Simulation summary

[r2SCAN+rVV10] Sr3Te2Se (space group Immm): rms displacement along one axis at 298 K (Sr) = 0.106 Å, rms displacement along one axis at 298 K (Te) = 0.101 Å, rms displacement along one axis at 298 K (Se) = 0.104 Å
[DFT (r2SCAN)] SrO2 (space group C2/c): rms displacement along one axis at 298 K (Sr) = 0.087 Å, rms displacement along one axis at 298 K (O) = 0.102 Å
[DFT (r2SCAN)] Cu2F5 (space group C2/c): rms displacement along one axis at 298 K (Cu) = 0.077 Å, rms displacement along one axis at 298 K (F) = 0.102 Å
[DFT (r2SCAN)] CuLa4O7 (space group C2/m): rms displacement along one axis at 298 K (La) = 0.071 Å, rms displacement along one axis at 298 K (Cu) = 0.073 Å, rms displacement along one axis at 298 K (O) = 0.092 Å
[r2SCAN+rVV10] Al2HgTe4 (space group I-4): rms displacement along one axis at 298 K (Hg) = 0.150 Å, rms displacement along one axis at 298 K (Al) = 0.117 Å, rms displacement along one axis at 298 K (Te) = 0.117 Å
[r2SCAN+U] BaCo4InO7 (space group P1): rms displacement along one axis at 298 K (Ba) = 0.118 Å, rms displacement along one axis at 298 K (Co) = 0.088 Å, rms displacement along one axis at 298 K (In) = 0.075 Å, rms displacement along one axis at 298 K (O) = 0.118 Å
[DFT (r2SCAN)] GeRuS (space group Pmn21): rms displacement along one axis at 298 K (Ge) = 0.066 Å, rms displacement along one axis at 298 K (Ru) = 0.052 Å, rms displacement along one axis at 298 K (S) = 0.060 Å
[r2SCAN+rVV10] NbS2F2 (space group P-1): rms displacement along one axis at 298 K (Nb) = 0.079 Å, rms displacement along one axis at 298 K (S) = 0.104 Å, rms displacement along one axis at 298 K (F) = 0.101 Å
[r2SCAN+rVV10] AlGaBaSe4 (space group P4/nbm): rms displacement along one axis at 298 K (Ba) = 0.122 Å, rms displacement along one axis at 298 K (Ga) = 0.109 Å, rms displacement along one axis at 298 K (Al) = 0.106 Å, rms displacement along one axis at 298 K (Se) = 0.110 Å
[DFT (r2SCAN)] SrYCuS3 (space group P21/m): rms displacement along one axis at 298 K (Sr) = 0.096 Å, rms displacement along one axis at 298 K (Y) = 0.082 Å, rms displacement along one axis at 298 K (Cu) = 0.117 Å, rms displacement along one axis at 298 K (S) = 0.089 Å
[r2SCAN+rVV10] CH5ClNO3PZn (space group P21/c): rms displacement along one axis at 298 K (N) = 0.140 Å, rms displacement along one axis at 298 K (H) = 0.206 Å, rms displacement along one axis at 298 K (Zn) = 0.122 Å, rms displacement along one axis at 298 K (C) = 0.127 Å, rms displacement along one axis at 298 K (P) = 0.108 Å, rms displacement along one axis at 298 K (O) = 0.140 Å
[r2SCAN+rVV10] Sb10Se3 (space group R-3m): rms displacement along one axis at 298 K (Sb) = 0.119 Å, rms displacement along one axis at 298 K (Se) = 0.117 Å
[DFT (r2SCAN)] Mo4GdNa5O16 (space group I41/a): rms displacement along one axis at 298 K (Na) = 0.126 Å, rms displacement along one axis at 298 K (Gd) = 0.080 Å, rms displacement along one axis at 298 K (Mo) = 0.088 Å, rms displacement along one axis at 298 K (O) = 0.114 Å
[DFT (r2SCAN)] La2H4S (space group R-3m): rms displacement along one axis at 298 K (La) = 0.072 Å, rms displacement along one axis at 298 K (H) = 0.159 Å, rms displacement along one axis at 298 K (S) = 0.086 Å
[r2SCAN+U] VMnCuO4 (space group Cmcm): rms displacement along one axis at 298 K (Cu) = 0.181 Å, rms displacement along one axis at 298 K (Mn) = 0.086 Å, rms displacement along one axis at 298 K (V) = 0.073 Å, rms displacement along one axis at 298 K (O) = 0.095 Å
[r2SCAN+rVV10] Sr2CsCl5 (space group Immm): rms displacement along one axis at 298 K (Cs) = 0.166 Å, rms displacement along one axis at 298 K (Sr) = 0.117 Å, rms displacement along one axis at 298 K (Cl) = 0.141 Å
[DFT (r2SCAN)] half-Heusler SnPdTi (space group F-43m): rms displacement along one axis at 298 K (Ti) = 0.073 Å, rms displacement along one axis at 298 K (Pd) = 0.073 Å, rms displacement along one axis at 298 K (Sn) = 0.074 Å
[r2SCAN+U] VGaSc2O6 (space group R3): rms displacement along one axis at 298 K (Sc) = 0.066 Å, rms displacement along one axis at 298 K (Ga) = 0.065 Å, rms displacement along one axis at 298 K (V) = 0.061 Å, rms displacement along one axis at 298 K (O) = 0.074 Å
[DFT (r2SCAN)] alpha-Mg4B2S6O25: rms displacement along one axis at 298 K (Mg) = 0.082 Å, rms displacement along one axis at 298 K (B) = 0.075 Å, rms displacement along one axis at 298 K (S) = 0.072 Å, rms displacement along one axis at 298 K (O) = 0.101 Å
[r2SCAN+rVV10] Mg3SnTe4 (space group P2/c): rms displacement along one axis at 298 K (Mg) = 0.136 Å, rms displacement along one axis at 298 K (Sn) = 0.118 Å, rms displacement along one axis at 298 K (Te) = 0.108 Å
[DFT (r2SCAN)] TbBi2O4Cl (space group P4/mmm): rms displacement along one axis at 298 K (Tb) = 0.076 Å, rms displacement along one axis at 298 K (Bi) = 0.075 Å, rms displacement along one axis at 298 K (O) = 0.084 Å, rms displacement along one axis at 298 K (Cl) = 0.132 Å
[DFT (r2SCAN)] EuOHI (space group C2/m): rms displacement along one axis at 298 K (Eu) = 0.135 Å, rms displacement along one axis at 298 K (O) = 0.136 Å, rms displacement along one axis at 298 K (H) = 0.215 Å, rms displacement along one axis at 298 K (I) = 0.144 Å
[DFT (r2SCAN)] rhombohedral Cr2Se3: rms displacement along one axis at 298 K (Cr) = 0.079 Å, rms displacement along one axis at 298 K (Se) = 0.082 Å
[DFT (r2SCAN)] shortite Na2Ca2C3O9: rms displacement along one axis at 298 K (Na) = 0.114 Å, rms displacement along one axis at 298 K (Ca) = 0.086 Å, rms displacement along one axis at 298 K (C) = 0.089 Å, rms displacement along one axis at 298 K (O) = 0.111 Å
[r2SCAN+rVV10] Bi3SbTe6 (space group R-3m): rms displacement along one axis at 298 K (Bi) = 0.126 Å, rms displacement along one axis at 298 K (Sb) = 0.130 Å, rms displacement along one axis at 298 K (Te) = 0.116 Å
[DFT (r2SCAN)] InCa3N3 (space group Cmcm): rms displacement along one axis at 298 K (Ca) = 0.083 Å, rms displacement along one axis at 298 K (In) = 0.079 Å, rms displacement along one axis at 298 K (N) = 0.089 Å
[DFT (r2SCAN)] BiYCaSrO6 (space group P-1): rms displacement along one axis at 298 K (Sr) = 0.082 Å, rms displacement along one axis at 298 K (Ca) = 0.103 Å, rms displacement along one axis at 298 K (Y) = 0.066 Å, rms displacement along one axis at 298 K (Bi) = 0.057 Å, rms displacement along one axis at 298 K (O) = 0.096 Å
[DFT (r2SCAN)] Li2O (space group P42/mnm): rms displacement along one axis at 298 K (Li) = 0.111 Å, rms displacement along one axis at 298 K (O) = 0.090 Å
[r2SCAN+rVV10] ordered In0.75Ga0.25Sb (space group P-43m): rms displacement along one axis at 298 K (In) = 0.122 Å, rms displacement along one axis at 298 K (Ga) = 0.118 Å, rms displacement along one axis at 298 K (Sb) = 0.111 Å
[DFT (r2SCAN)] Sr5Si2N6 (space group C2/c): rms displacement along one axis at 298 K (Sr) = 0.097 Å, rms displacement along one axis at 298 K (Si) = 0.070 Å, rms displacement along one axis at 298 K (N) = 0.091 Å
[r2SCAN+rVV10] In3YSe4 (space group R-3m): rms displacement along one axis at 298 K (Y) = 0.098 Å, rms displacement along one axis at 298 K (In) = 0.162 Å, rms displacement along one axis at 298 K (Se) = 0.121 Å
[DFT (r2SCAN)] BiCa3O6 (space group R-3): rms displacement along one axis at 298 K (Ca) = 0.090 Å, rms displacement along one axis at 298 K (Bi) = 0.078 Å, rms displacement along one axis at 298 K (O) = 0.098 Å